First-principles data

* orthorhombic K2VBr2F4 (Fmmm, orthorhombic): r2SCAN+U shifted to the HSE06 gap refractive index n (λ → ∞) 1.66, high-frequency dielectric constant 2.75, index of refraction n for 589 nm light 1.70, long-wavelength refractive-index anisotropy 0.224, 589 nm birefringence 0.282, Abbe's number 19
* tetragonal Zr2FePtBi2 (I-42d, tetragonal): r2SCAN shifted to the HSE06 gap refractive index n (λ → ∞) 4.27, high-frequency dielectric constant 18.3, index of refraction n for 589 nm light 6.35, long-wavelength refractive-index anisotropy 0.043, 589 nm birefringence 0.621, photon energy at which the direct absorption coefficient reaches 1 μm⁻¹ 1.65 eV